First-principles data

- the reaction Ru(dmbd)(CO)3* → Ru(CO)3* + dmbd* on Ru(0001) precovered with 1.3 dmbd per nm², 1.59 nm² cell, dmbd: 2,3-dimethylbutadiene: RPBE//rev-vdW-DF2 (remark: a lower path may have been missed; only an estimate, as no saddle converged) energy of the transition state relative to the gas-phase reactant -0.02 eV
- the reaction AlHF2* → AlHF* + F* on Mo(110): optB88-vdW//rev-vdW-DF2 (remark: the same calculation in rev-vdW-DF2 missed its lab check) energy of the transition state relative to the gas-phase reactant -1.79 eV